Na<sub>2</sub>HgO<sub>2</sub> (I4/mmm), (110) face, 9.8 Å slab | GGA-PBE | calculated minimum direct energy gap 1.949 eV
YScInN3, (010) film, about 7 Å thick (on the ordered crystal's own axes), with Al for the outermost Y | HSE06 hybrid DFT | calculated minimum direct energy gap 1.907 eV
AuAlS<sub>3</sub> (Cc), (010) face, 22.5 Å slab | HSE06@PBE (remark: doubtful: the step to a band edge, which was taken from another method's bands, may not hold here) | calculated minimum direct energy gap 1.056 eV
BAl2As2Sb (Imm2) | PBE+D3(BJ) | calculated minimum direct energy gap 1.418 eV
Mg<sub>4</sub>PBr<sub>5</sub> (P-62m) | GGA-PBE | calculated minimum direct energy gap 2.053 eV
InAlTe<sub>3</sub> (Cm), freestanding sheet, 1 monolayer | PBEsol+D3 (remark: doubtful: the gap is so narrow that the bands may be crossed or inverted) | calculated minimum direct energy gap 0.787 eV
SiGe (P-6m2), (11-20) face, slab thickness 7.8 Å, H-passivated | GGA-PBE | calculated minimum direct energy gap 2.133 eV
rocksalt GaN | HSE06 hybrid DFT | calculated minimum direct energy gap 3.623 eV; vs measured: GaN (P63mc): band gap = 3.36 eV (bulk)
HgSO<sub>4</sub> (Pmn2<sub>1</sub>) | revPBE+D3(BJ) | calculated minimum direct energy gap 1.826 eV
hexagonal Na<sub>3</sub>P, (0001) face, 17.5 Å slab | HSE06@PBE (remark: doubtful: the k-mesh, or the interpolation on it, may be too coarse) | calculated minimum direct energy gap 1.100 eV
NaMgF<sub>3</sub> (Pnma) | r2SCAN meta-GGA | calculated minimum direct energy gap 7.879 eV
HfTiO4 (C2/m), (110) surface, 3.6 Å film | PBE+U | calculated minimum direct energy gap 4.245 eV